Simulation summary

According to PBEsol, a (112̄0) slab of CaAl₂PbSi [No. 156] (6.5 Å thick) (remark: doubtful: the gap is so narrow that the bands may be crossed or inverted) has a calculated minimum direct energy gap of 0.102 eV.
According to PBEsol, β-zirconium monosilicide [No. 63] has a heat of formation of -1.03 eV per atom. Experiment gives ZrSi (phase not stated) a formation enthalpy of -155 kJ/mol, or -0.802 eV/atom (298 K).
At the PBE+D3(BJ) level, a sheet of Mo2S3Se [C2/m] (2 layers) shows an average nearest-neighbour interatomic distance of 2.421 Å, a geometric thickness (center to center of the outermost atoms) of 9.456 Å and an average layer spacing d_avg of 6.264 Å.
According to PBEsol, BaMnAu₂ [No. 123] has a DOS near E_F (about ±0.2 eV) of 0.653 states/eV per atom, a mean carrier speed at the Fermi energy of 4.710 10⁵ m/s, a spin polarisation near the Fermi level of -42.05 % and a maximum local spin moment of 4.004 Bohr magnetons.
According to PBEsol, a (101̄0) slab of Ti₃CN₂ [No. 164] (5.2 Å thick) has an average nearest-neighbour interatomic distance of 1.922 Å, a vertical distance between the film's topmost and bottommost nuclei of 3.974 Å and a minimum distance between any two atoms of 1.891 Å.
According to PBEsol, a (112̄0) slab of Al₂PSb [No. 160] (14.4 Å thick) has a surface energy γ of 0.61 J/m2.
At the PBEsol level, the (11-20) surface of GeSnSSe [R3m] (4.0 Å film) shows a surface energy γ of 0.22 J/m2.
At the rVV10 level, a two-dimensional (2D) nanosheet of SnGeSe₂ [No. 26] (2L) (remark: doubtful) shows an ionisation energy of 4.97 eV.
According to PBE, the (010) surface of WTa3O8 [Cmmm] (3.5 Å film) has an average nearest-neighbour interatomic distance of 1.977 Å, a vertical distance between the film's topmost and bottommost nuclei of 2.607 Å and a minimum distance between any two atoms of 1.905 Å.
At the LDA level, boron incorporated on the silicon sublattice (B_Si) (site 2 of 2) in SnGe₅Si₂ [No. 156] (sublattice concentration 1/8) shows a substitution energy of 0.98 eV.
At the HSE06@PBE level, rhombohedral germanium monotelluride shows a calculated largest gap near E_F of 0.686 eV and a calculated HOMO-LUMO gap of 0.686 eV. Measurements on it find an optical gap of 0.8 eV (crystalline, approximate absorption edge, probably Burstein-shifted above the true gap).
According to LDA, Cu₂TeSe [No. 187] (remark: doubtful: it includes the strain energy of another functional's geometry) has a heat of formation of 0.01 eV per atom.